Simulation summary

4H-CSi, Cl-Si pair (Cl(C)–Si(C)), polytype 4H, total charge Q = +2, local symmetry Cs by HSE06 at r²SCAN's lattice => mean separation of the defect's silicon atom from 4 neighbouring silicon atoms 2.143 Å